Simulation summary

the aqueous equilibrium [Al(H2O)6]³⁺ + C10H12N2O8⁴⁻ ⇌ [Al(C10H12N2O8)]⁻ + 6 H2O, ligand, in any protonation state: ethylenediaminetetraacetate / ωB97M-V/C-PCM//B3LYP-D4 with no outer waters (remark: the same calculation in ωB97M-V/SMD missed its lab check) / base-10 logarithm of the binding constant K at 25 °C: 89.8
amorphous Al2O3 with 7.2 OH/nm², reaction O-H* + MoCl5 → O-MoCl4* + HCl at a full inhibitor layer of ethanethiol (bound by EtSH + OH* → C2H5S* + H2O; 4.5 per nm²), less one molecule per cell,, 1.11 nm² supercell, gas pressure 10 Pa / transition-state theory on optB88-vdW//r2SCAN+rVV10 (remark: not checked against measurements; one patch of a glass that a learned potential made; the slab has a lower form; with estimated vibrations) / Arrhenius activation energy for reaction from the adsorbed state (400 °C): 0.79 eV / common logarithm of the forward reaction rate coefficient (per second, from the adsorbed state) at 400 °C: 7.3 / log10 of the rate constant of the reverse reaction in s⁻¹ at 400 °C: 9.0 / log10 of the fraction of impinging molecules that react at 400 °C: -0.2
hafnon (hafnium silicate), vacancy on the O sublattice (V_O), M_tot = 0 μ_B at q = -2, M_tot = 1 μ_B at q = -3 / DD-r2SCAN + one-dimensional multiphonon theory with HSE06 coupling (remark: the spin is unsure; a lower electronic state was found; the repulsion is overstated; such values missed their lab check badly, and real capture can be far faster) / direct nonradiative multiphonon electron capture cross section at T = 300 K, initial charge state -2: 7.2e-23 cm²
clean (110) surface of tungsten, reaction Hf(NEtMe)4 → C12H31HfN4* + H* (by C-H scission; Hf(NEtMe)4 = tetrakis(ethylmethylamido)hafnium) at a full inhibitor layer of aniline (bound by aniline → C6H6N* + ½ H2; 2.0 per nm²), less one molecule per cell,, 1.48 nm² periodic slab model / r2SCAN+rVV10 (remark: not checked against measurements) / E(adsorbed products) − E(separated reactants): -2.78 eV